transition-state theory on r2SCAN+rVV10 gives the reaction Si-H + HBr → Si-Br + H2 of one molecule with one Si-H bond in amorphous hydrogenated silicon with 10 at.% hydrogen content (simulated as H$_{12}$Si$_{108}$) (at one 1.49 Å bond picked for a low transition state, with the attacked Si bonded to H at 1.49, Si at 2.37, Si at 2.42 and Si at 2.48 Å, and the leaving H to 1 Si) (remark: not checked against measurements; a learned potential made the glass; other bonds change too; the highest of 3 saddles; a higher saddle may lie on the way; the gap nearly closes, so one determinant may be unreliable; no tunnelling or back reaction) a log10 of the prefactor in s⁻¹ (including the zero-point term, 25 °C) of 14.2, a log10 of the rate constant in s⁻¹ (once the molecule is beside the bond, 400 °C) of 11.2, a log10 of the prefactor in s⁻¹ (including the zero-point term, 400 °C) of 14.4, a log10 of the rate constant in s⁻¹ (once the molecule is beside the bond, 900 °C) of 12.8 and a log10 of the prefactor in s⁻¹ (including the zero-point term, 900 °C) of 14.6.
transition-state theory on r2SCAN+rVV10 gives the reaction Si-C + HBr → Si-Br + H-C of one molecule with one Si-C bond in amorphous hydrogenated silicon carbide (a-SiC:H) containing 42 at.% hydrogen (Si$_{40}$C$_{44}$H$_{60}$ model) (at one 1.88 Å bond picked as typical, with the attacked Si bonded to 4 C, and the leaving C to 2 H and 2 Si at angles of 107°, 108° and 111° to the bond) (remark: not checked against measurements; the glass is a bond-switching model; a higher saddle may lie on the way; no tunnelling or back reaction) a log10 of the prefactor in s⁻¹ (including the zero-point term, 25 °C) of 10.9, a log10 of the rate constant in s⁻¹ (once the molecule is beside the bond, 400 °C) of -5.6, a log10 of the rate per bond in s⁻¹ (in equilibrium with the gas at 1 bar, 400 °C) of -11.0, a log10 of the prefactor in s⁻¹ (including the zero-point term, 400 °C) of 11.9, a log10 of the rate constant in s⁻¹ (once the molecule is beside the bond, 900 °C) of 2.1 and a log10 of the rate per bond in s⁻¹ (in equilibrium with the gas at 1 bar, 900 °C) of -4.0.
transition-state theory on r2SCAN+rVV10 predicts that the reaction Si-O + H2 → Si-H + H-O of one molecule with one Si-O bond in low-density SiO$_2$ glass (at one 1.63 Å bond picked for a low transition state, with the attacked Si bonded to 4 O, and the leaving O to 2 Si at an angle of 125° to the bond) (remark: not checked against measurements; the glass is a bond-switching model; no tunnelling or back reaction) has a log10 of the prefactor in s⁻¹ (including the zero-point term, 900 °C) of 9.0.
transition-state theory on r2SCAN+rVV10 gives the reaction Si-O + NH3 → Si-NH2 + H-O of one molecule with one Si-O bond in SiOₓ glass (x = 1.5, simulated as Si$_{44}$O$_{66}$) (at one 1.61 Å bond picked as typical, with the attacked Si bonded to 4 O, and the leaving O to 2 Si at an angle of 165° to the bond) (remark: not checked against measurements; the glass is a bond-switching model; other bonds change too; includes the molecule's move from another atom, where it may react more easily; no tunnelling or back reaction) a log10 of the prefactor in s⁻¹ (including the zero-point term, 25 °C) of 13.7, a log10 of the rate constant in s⁻¹ (once the molecule is beside the bond, 400 °C) of -6.2, a log10 of the prefactor in s⁻¹ (including the zero-point term, 400 °C) of 13.2, a log10 of the rate constant in s⁻¹ (once the molecule is beside the bond, 900 °C) of 1.9 and a log10 of the prefactor in s⁻¹ (including the zero-point term, 900 °C) of 13.0.
transition-state theory on r2SCAN+rVV10 predicts that the reaction Se-Se + HCl → Se-Cl + H-Se of one molecule with one Se-Se bond in non-crystalline GeSe$_2$ (at one 2.35 Å bond picked as typical, with the attacked Se bonded to 1 Se and 1 Ge, and the leaving Se to 1 Se and 1 Ge at an angle of 96° to the bond) (remark: not checked against measurements; a learned potential made the glass; other bonds change too; the highest of 2 saddles; the attacked bond doesn't fully break; no tunnelling or back reaction) has a log10 of the prefactor in s⁻¹ (including the zero-point term, 900 °C) of 13.1.
transition-state theory on r2SCAN+rVV10 gives the reaction P=O + HCl → P(Cl)-OH of one molecule with one P=O bond in borophosphosilicate glass (Si$_{28}$B$_6$P$_4$O$_{75}$, B:P:Si = 3:2:14) (at one 1.45 Å bond picked as typical, with the attacked P bonded to O at 1.45, O at 1.56, O at 1.56 and O at 1.58 Å, and the double bond's O to 1 P) (remark: not checked against measurements; the glass is a bond-switching model; rough, as the saddle's unstable mode wasn't resolved; no tunnelling or back reaction) a log10 of the prefactor in s⁻¹ (including the zero-point term, 25 °C) of 10.9, a log10 of the rate constant in s⁻¹ (once the molecule is beside the bond, 400 °C) of 2.1, a log10 of the prefactor in s⁻¹ (including the zero-point term, 400 °C) of 11.4, a log10 of the rate constant in s⁻¹ (once the molecule is beside the bond, 900 °C) of 6.2 and a log10 of the prefactor in s⁻¹ (including the zero-point term, 900 °C) of 11.5.
transition-state theory on r2SCAN+rVV10 predicts that the reaction Ta-O + H2S → Ta-SH + H-O of one molecule with one Ta-O bond in amorphous Ta2O5 (at one 2.01 Å bond picked for a low transition state, with the attacked Ta bonded to 5 O, and the leaving O to 3 Ta at angles of 100° and 141° to the bond) (remark: not checked against measurements; a learned potential made the glass; rough, as the saddle's unstable mode wasn't resolved; the attacked bond doesn't fully break; the product is barely a minimum; no tunnelling or back reaction) has a log10 of the prefactor in s⁻¹ (including the zero-point term, 25 °C) of 13.5, a log10 of the prefactor in s⁻¹ (including the zero-point term, 400 °C) of 12.9 and a log10 of the prefactor in s⁻¹ (including the zero-point term, 900 °C) of 12.8.
transition-state theory on r2SCAN+rVV10 gives the reaction Si-N + CH3OH → Si-OCH3 + H-N of one molecule with one Si-N bond in amorphous SiOCN with 11% H (modelled as Si40O40N18C10H14) (at one 1.72 Å bond picked as typical, with the attacked Si bonded to 2 O and 2 N, and the leaving N to 3 Si at angles of 122° and 127° to the bond) (remark: not checked against measurements; the glass is a bond-switching model; other bonds change too; the attacked bond doesn't fully break; no tunnelling or back reaction) a log10 of the prefactor in s⁻¹ (including the zero-point term, 900 °C) of 12.7.
transition-state theory on r2SCAN+rVV10 gives the reaction B-O + H2 → B-H + H-O of one molecule with one B-O bond in borosilicate glass with an atomic ratio B:Si = 4:15 (modeled as Si$_{30}$B$_8$O$_{72}$) (at one 1.36 Å bond picked as typical, with the attacked B bonded to 3 O, and the leaving O to 1 B and 1 Si at an angle of 125° to the bond) (remark: not checked against measurements; the glass is a bond-switching model; the attacked bond doesn't fully break; no tunnelling or back reaction) a log10 of the prefactor in s⁻¹ (including the zero-point term, 25 °C) of 8.5, a log10 of the rate constant in s⁻¹ (once the molecule is beside the bond, 400 °C) of -7.5, a log10 of the rate per bond in s⁻¹ (in equilibrium with the gas at 1 bar, 400 °C) of -9.6, a log10 of the prefactor in s⁻¹ (including the zero-point term, 400 °C) of 8.7, a log10 of the rate constant in s⁻¹ (once the molecule is beside the bond, 900 °C) of -0.7 and a log10 of the rate per bond in s⁻¹ (in equilibrium with the gas at 1 bar, 900 °C) of -2.8.
transition-state theory on r2SCAN+rVV10 predicts that the reaction Si-O + CH3OH → Si-OCH3 + H-O of one molecule with one Si-O bond in organosilicate glass (SiCOH) with one methyl group to three Si (modelled as Si30C10O55H30) (at one 1.6 Å bond picked as typical, with the attacked Si bonded to 4 O, and the leaving O to 2 Si at an angle of 147° to the bond) (remark: not checked against measurements; the glass is a bond-switching model; leaves out any barrier to the bond's final parting; no tunnelling or back reaction) has a log10 of the prefactor in s⁻¹ (including the zero-point term, 25 °C) of 13.7, a log10 of the rate constant in s⁻¹ (once the molecule is beside the bond, 400 °C) of -2.8, a log10 of the rate per bond in s⁻¹ (in equilibrium with the gas at 1 bar, 400 °C) of -8.6, a log10 of the prefactor in s⁻¹ (including the zero-point term, 400 °C) of 12.7, a log10 of the rate constant in s⁻¹ (once the molecule is beside the bond, 900 °C) of 3.5 and a log10 of the rate per bond in s⁻¹ (in equilibrium with the gas at 1 bar, 900 °C) of -3.1.
transition-state theory on r2SCAN+rVV10 gives the reaction Ga-O + NH3 → Ga-NH2 + H-O of one molecule with one Ga-O bond in non-crystalline Ga$_2$O$_3$ (at one 1.79 Å bond picked for a low transition state and for a low product, with the attacked Ga bonded to 4 O, and the leaving O to 2 Ga at an angle of 103° to the bond) (remark: not checked against measurements; a learned potential made the glass; other bonds change too; rough, as the saddle's unstable mode wasn't resolved; the attacked bond doesn't fully break; no tunnelling or back reaction) a log10 of the prefactor in s⁻¹ (including the zero-point term, 25 °C) of 13.9, a log10 of the prefactor in s⁻¹ (including the zero-point term, 400 °C) of 13.5 and a log10 of the prefactor in s⁻¹ (including the zero-point term, 900 °C) of 13.4.
transition-state theory on r2SCAN+rVV10 predicts that the reaction Sn-O + CH3OH → Sn-OCH3 + H-O of one molecule with one Sn-O bond in amorphous SnO2 (at one 1.92 Å bond picked for a low transition state, with the attacked Sn bonded to 6 O, and the leaving O to 2 Sn at an angle of 140° to the bond) (remark: not checked against measurements; a learned potential made the glass; other bonds change too; includes the molecule's move from another atom, where it may react more easily; rough, as the saddle's unstable mode wasn't resolved; the attacked bond doesn't fully break; no tunnelling or back reaction) has a log10 of the prefactor in s⁻¹ (including the zero-point term, 25 °C) of 12.6, a log10 of the prefactor in s⁻¹ (including the zero-point term, 400 °C) of 12.8 and a log10 of the prefactor in s⁻¹ (including the zero-point term, 900 °C) of 12.9.
transition-state theory on r2SCAN+rVV10 predicts that the reaction Si-Si + HBr → Si-Br + H-Si of one molecule with one Si-Si bond in SiOₓ glass (x = 1.75, simulated as Si$_{40}$O$_{70}$) (at one 2.32 Å bond picked as typical, with the attacked Si bonded to 3 O and 1 Si, and the leaving Si to 2 O and 2 Si at angles of 106°, 106° and 117° to the bond) (remark: not checked against measurements; the glass is a bond-switching model; other bonds change too; no tunnelling or back reaction) has a log10 of the prefactor in s⁻¹ (including the zero-point term, 900 °C) of 12.7.
transition-state theory on r2SCAN+rVV10 predicts that the reaction Si-O + CH3OH → Si-OCH3 + H-O of one molecule with one Si-O bond in organosilicate glass (SiCOH) with CH2 as a quarter of its bridges (modelled as Si32C16O48H32) (at one 1.64 Å bond picked for a low product, with the attacked Si bonded to 3 O and 1 C, and the leaving O to 2 Si at an angle of 135° to the bond) (remark: not checked against measurements; the glass is a bond-switching model; no tunnelling or back reaction) has a log10 of the prefactor in s⁻¹ (including the zero-point term, 25 °C) of 14.1, a log10 of the rate constant in s⁻¹ (once the molecule is beside the bond, 400 °C) of 0.9, a log10 of the rate per bond in s⁻¹ (in equilibrium with the gas at 1 bar, 400 °C) of -4.2, a log10 of the prefactor in s⁻¹ (including the zero-point term, 400 °C) of 13.1, a log10 of the rate constant in s⁻¹ (once the molecule is beside the bond, 900 °C) of 5.8 and a log10 of the rate per bond in s⁻¹ (in equilibrium with the gas at 1 bar, 900 °C) of -0.4.
transition-state theory on r2SCAN+rVV10 predicts that the reaction As-Se + H2 → As-H + H-Se of one molecule with one As-Se bond in amorphous As2Se3 (at one 2.45 Å bond picked as typical, with the attacked As bonded to 3 Se, and the leaving Se to 2 As at an angle of 85° to the bond) (remark: not checked against measurements; a learned potential made the glass; no tunnelling or back reaction) has a log10 of the prefactor in s⁻¹ (including the zero-point term, 900 °C) of 12.6.
transition-state theory on r2SCAN+rVV10 gives the reaction Si-N + HCl → Si-Cl + H-N of one molecule with one Si-N bond in hydrogenated amorphous silicon carbonitride (SiCN:H) with 21% H (modelled as Si46N32C26H28) (at one 1.73 Å bond picked as typical, with the attacked Si bonded to 2 N and 2 C, and the leaving N to 3 Si at angles of 121° and 122° to the bond) (remark: not checked against measurements; the glass is a bond-switching model; the attacked bond doesn't fully break; no tunnelling or back reaction) a log10 of the prefactor in s⁻¹ (including the zero-point term, 25 °C) of 14.2, a log10 of the prefactor in s⁻¹ (including the zero-point term, 400 °C) of 13.4 and a log10 of the prefactor in s⁻¹ (including the zero-point term, 900 °C) of 13.2.
transition-state theory on r2SCAN+rVV10 predicts that the reaction C-C + HBr → C-Br + H-C of one molecule with one C-C bond in amorphous hydrogenated carbon (a-C:H) containing 36 at.% hydrogen (C$_{96}$H$_{54}$ model) (at one 1.57 Å bond picked as typical, with the attacked C bonded to 1 H and 3 C, and the leaving C to 4 C at angles of 98°, 104° and 121° to the bond) (remark: not checked against measurements; the glass is a bond-switching model; the highest of 2 saddles; rough, as the saddle's unstable mode wasn't resolved; the product is barely a minimum; no tunnelling or back reaction) has a log10 of the prefactor in s⁻¹ (including the zero-point term, 900 °C) of 11.8.
transition-state theory on r2SCAN+rVV10 gives the reaction Al-O + HF → Al-F + H-O of one molecule with one Al-O bond in non-crystalline MgAl$_2$O$_4$ (at one 1.76 Å bond picked for a low transition state, with the attacked Al bonded to 4 O, and the leaving O to 2 Al and 1 Mg at angles of 109° and 151° to the bond) (remark: not checked against measurements; a learned potential made the glass; other bonds change too; includes the molecule's move from another atom, where it may react more easily; rough, as the saddle's unstable mode wasn't resolved; the attacked bond doesn't fully break; a higher saddle may lie on the way; no tunnelling or back reaction) a log10 of the prefactor in s⁻¹ (including the zero-point term, 25 °C) of 12.5, a log10 of the prefactor in s⁻¹ (including the zero-point term, 400 °C) of 12.6 and a log10 of the prefactor in s⁻¹ (including the zero-point term, 900 °C) of 12.6.
transition-state theory on r2SCAN+rVV10 gives the reaction Si-O + H2 → Si-H + H-O of one molecule with one Si-O bond in non-crystalline Hf$_2$Si$_2$O$_5$N$_2$ (at one 1.66 Å bond picked as typical, with the attacked Si bonded to 2 O and 2 N, and the leaving O to 1 Si and 2 Hf at angles of 92° and 97° to the bond) (remark: not checked against measurements; a learned potential made the glass; other bonds change too; the highest of 2 saddles; no tunnelling or back reaction) a log10 of the prefactor in s⁻¹ (including the zero-point term, 25 °C) of 12.6, a log10 of the prefactor in s⁻¹ (including the zero-point term, 400 °C) of 12.4 and a log10 of the prefactor in s⁻¹ (including the zero-point term, 900 °C) of 12.3.
transition-state theory on r2SCAN+rVV10 gives the reaction Ge-O + NH3 → Ge-NH2 + H-O of one molecule with one Ge-O bond in non-crystalline GeO$_2$ (at one 1.76 Å bond picked for a low product, with the attacked Ge bonded to 4 O, and the leaving O to 2 Ge at an angle of 142° to the bond) (remark: not checked against measurements; a learned potential made the glass; no tunnelling or back reaction) a log10 of the prefactor in s⁻¹ (including the zero-point term, 900 °C) of 12.9.